amorphous SiO2 with a methylated surface, used as a model of SiOCH, having 2.8 Si-CH3 and 1.4 OH per square nanometer, reaction CCTBA → Co2(CO)5(C6H10)* + CO (CCTBA = dicobalt hexacarbonyl tert-butylacetylene) at a full inhibitor layer of (dimethylamino)trimethylsilane (bound by SiMe3(NMe2) + H* → SiC3H9* + C2H7N; 0.7 per nm²), 1.45 nm² cell by HSE06-D3(BJ)//r2SCAN+rVV10 (remark: not checked against measurements; its electronic state is in doubt; one patch of a glass that a learned potential made; the slab may have a lower form) => transition-state energy (relative to the separated reactants) 1.35 eV, activation barrier (from the adsorbed state) 2.19 eV, shift of the transition-state energy by the inhibitor (inhibited less uninhibited surface, each at its best site) 0.85 eV
W(110), with half a layer of O in threefold hollows (2×1), tricarbonyl(trimethylenemethane)ruthenium adsorbed on a full inhibitor layer of aniline (bound by aniline → C6H6N* + ½ H2; 3.5 per nm²), less one molecule per cell,, 1.70 nm² cell by transition-state theory on r2SCAN+rVV10 (remark: not checked against measurements; with estimated vibrations) => Arrhenius activation energy of molecular desorption (250 °C) 0.87 eV, log10 of the prefactor of molecular desorption in s⁻¹ (250 °C) 17.6, log10 of the rate constant of molecular desorption in s⁻¹ (150 °C) 7.2, log10 of the rate constant of molecular desorption in s⁻¹ (250 °C) 9.2, log10 of the rate constant of molecular desorption in s⁻¹ (350 °C) 10.5
amorphous HfO2 surface with an OH density of 6.7 nm⁻², reaction O-H* + HfCl4 → O-HfCl3* + HCl at a full inhibitor layer of benzoic acid (bound by PhCOOH + OH* → C7H5O2* + H2O; 5.0 per nm²), less one molecule per cell,, 1.19 nm² cell, gas at 10 Pa by transition-state theory on ωB97M-V//r2SCAN+rVV10 (remark: not checked against measurements; a higher saddle may lie on the way; a surface atom is drawn up, over an unknown barrier; an unconfirmed saddle; one patch of a glass that a learned potential made; the inhibitors move aside, over an unknown barrier; with estimated vibrations) => Arrhenius activation energy of the reaction from the adsorbed state (250 °C) 0.55 eV, log10 of the rate constant of the reaction from the adsorbed state in s⁻¹ (250 °C) 6.8, log10 of the reaction probability per collision (250 °C) -4.4
bare Cu(111), HfCl4 adsorbed on a full inhibitor layer of FC6H4NH2 (bound by FC6H4NH2 → C6H5NF* + ½ H2; 5.4 per nm²), 1.48 nm² cell, gas at 10 Pa by transition-state theory on optB88-vdW//r2SCAN+rVV10 (remark: not checked against measurements; with estimated vibrations) => log10 of the equilibrium fractional coverage by the intact molecule, ignoring reactions (250 °C) -7.9
bare (100) face of TiN, reaction RuCpEt(CO)2 → Ru(C5H5)(CO)2* + Et* (RuCpEt(CO)2 = dicarbonyl(cyclopentadienyl)(ethyl)ruthenium) at a full inhibitor layer of butanethiol (bound by BuSH → C4H9S* + ½ H2; 5.6 per nm²), 1.78 nm² cell, gas at 10 Pa by transition-state theory on rev-vdW-DF2//r2SCAN+rVV10 (remark: not checked against measurements; from a constrained structure, not a true saddle; its electronic state is in doubt; the reference layer relaxed to a lower form; with estimated vibrations) => log10 of the rate constant of the reaction from the adsorbed state in s⁻¹ (250 °C) -41.2
Si(100)-(2×1), with one H on each dimer atom, carrying the product of Si-H* + MoCp2H2 → Si-MoH2(C5H5)* + CpH, reaction MoH2(C5H5)* + H2 → MoH3* + CpH, 1.18 nm² cell by rev-vdW-DF2//r2SCAN+rVV10 (remark: not checked against measurements; the precursor's own reaction is doubtful) => reaction energy (from the separated reactants to the adsorbed products) 0.20 eV, reaction energy (from the separated reactants to the separated products) 2.95 eV, desorption energy of the gaseous product 2.75 eV
bare Ru(0001), reaction Ru(tmm)(CO)3 → Ru(tmm)(CO)2* + CO* (Ru(tmm)(CO)3 = tricarbonyl(trimethylenemethane)ruthenium) at a full inhibitor layer of 1,3-diisopropylimidazol-2-ylidene (bound by IiPr → C9H15N2* + ½ H2; 1.9 per nm²), 1.57 nm² cell by optB88-vdW//r2SCAN+rVV10 (remark: not checked against measurements; a higher saddle may lie on the way; a spectator ligand has slipped on or left its metal; from a constrained structure, not a true saddle; the inhibitors move aside, over an unknown barrier) => transition-state energy (relative to the separated reactants) 1.45 eV, activation barrier (from the adsorbed state) 2.03 eV, shift of the transition-state energy by the inhibitor (inhibited less uninhibited surface, each at its best site) 4.60 eV
amorphous Al2O3 with 7.2 OH per nm², reaction Mo(CO)6 → Mo(CO)5* + CO at a full inhibitor layer of octylphosphonic acid (bound by OctPO3H2 → OctPO3H2*; 4.5 per nm²), 1.11 nm² cell, gas at 10 Pa by transition-state theory on HSE06-D3(BJ)//r2SCAN+rVV10 (remark: not checked against measurements; a structure isn't fully relaxed; from a constrained structure, not a true saddle; one patch of a glass that a learned potential made; the final products' energy is unknown; the reference layer relaxed to a lower form; the slab has a lower form; with estimated vibrations) => log10 of the net rate per site in s⁻¹, ignoring competing reactions (150 °C) -80.2, log10 of the net rate per site in s⁻¹, ignoring competing reactions (250 °C) -64.9, log10 of the net rate per site in s⁻¹, ignoring competing reactions (350 °C) -54.5